DFT results

At the DFT-r2SCAN level, interstitial hydrogen in low-density amorphous InGaZnO4 (5.24 g/cm³) (q = -1, H–Zn = 1.56 Å, nearest O at 2.84 Å from H) (remark: a learned potential made the glass; this method's wavenumbers just missed their lab check) shows an ω_max of H (harmonic) of 1738 cm⁻¹ and a H Bader charge of -0.38 e.